Simulation summary

With DFT-r2SCAN, we obtain for ilmenite NaBiO3 (space group R-3) a lattice thermal conductivity along a at 300 K by the Boltzmann equation in r2SCAN of 6.50 W/(m K), a lattice thermal conductivity along b at 300 K by the Boltzmann equation in r2SCAN of 6.50 W/(m K), a lattice thermal conductivity along c at 300 K by the Boltzmann equation in r2SCAN of 2.41 W/(m K), a free path beyond which half of the heat is carried at 300 K by the Boltzmann equation in r2SCAN of 33.4 nm, a mean lattice thermal conductivity with one isotope of each element at 300 K by the Boltzmann equation in r2SCAN of 5.13 W/(m K) and a share of the heat-carrying phonons' scattering that is by four-phonon collisions at 300 K by the Boltzmann equation in r2SCAN of 8.3 %. Calculations on chalcopyrite zinc tin diphosphide (space group I-42d) with r²SCAN+rVV10 with the gap of HSE06, with independent particles yield a film's extinction coefficient k at 193 nm of 2.80 and a film's refractive index n at 193 nm of 1.71. With r²SCAN+rVV10, we obtain for TlBi2Te (space group P4/mmm) a shear modulus of 14 GPa and a Young's modulus of 38 GPa. Calculations on TaRh6In5 (space group P-3m1) with DFT-r2SCAN yield a density of 11.58 g/cm³, an energy above competing phases of 30 meV/atom, a cohesive energy of 4.89 eV/atom and a states at Fermi level of 0.71 per eV per atom. With r²SCAN+rVV10, we obtain for Au2InGa2 (space group P63/mmc) a bulk modulus of 97 GPa. Calculations on Pb3O2Se (space group Cmcm) with r²SCAN+rVV10 yield a net magnetic moment of 0.00 μB/atom. With r²SCAN+rVV10, we obtain for fcc copper(331) surface a surface energy of 2.12 J/m2. As measured, Cu (Fm-3m) has a mean surface energy of 1.7 J/m² (solid-vapor). With anisotropic Eliashberg theory in r²SCAN, we obtain for Ba7Cu5 (space group C2/m) a superconducting temperature by anisotropic Eliashberg theory in r2SCAN, with any correction for spin-orbit coupling of 0.5 K. Calculations on Rh4Sn3As (space group R3) with DFT-r2SCAN yield a density of 10.34 g/cm³, an energy above competing phases of 142 meV/atom, a cohesive energy of 4.69 eV/atom and a states at Fermi level of 0.42 per eV per atom. Calculations on Sb4Se3 (space group Pnma) with HSE06+D3 (remark: with a line 98% as strong at 175 cm⁻¹) yield a frequency of the strongest infrared line in HSE06 of 207 cm⁻¹. Calculations on NbGeSb (space group P4/nmm) with DFT-r2SCAN yield a formation energy of -0.37 eV/atom. Calculations on alpha-V2O5 (space group Pmmn) with HSEsol yield a net magnetic moment of 0.00 μB/atom. With MPB, on r²SCAN with the gap of HSE06, we obtain for Ta12MoO33 (space group C2) a least pitch of two waveguides at 633 nm of 988 nm. With isotropic Eliashberg theory in r²SCAN, we obtain for CsCl-type LaIn a superconducting temperature by isotropic Eliashberg theory of 0.0 K. With Boltzmann equation in the hybrid HSE06, with Se's mass set to 32.1, we obtain for Cu3ScSe3 (space group R-3) (temperature: 300, mass of: Se, mass: 32.1) a mean width of the phonons, as a share of their frequency, at 300 K by the Boltzmann equation in HSE06, with one element's mass changed of 8.20 %. With DFT-r2SCAN, we obtain for the (310) surface of Cd2Sn2SbP3 (space group C2) (remark: may be polar) a surface energy of 0.64 J/m2.